1. Zr4Co2In5(100) (P2/m), outermost layer Zr, subsurface Zr and In: r2SCAN work function 3.65 eV
2. MnRh (Pm-3m), (111) surface, ending in Rh over Mn: r2SCAN work function 4.38 eV
3. Pu2C3-type diyttrium tricarbide(110), outermost layer C, subsurface Y: r2SCAN work function 3.28 eV
4. epsilon-Ag3Sn(001) (Pmmn), outermost layer AgSn, subsurface 2 Ag: r2SCAN work function 4.35 eV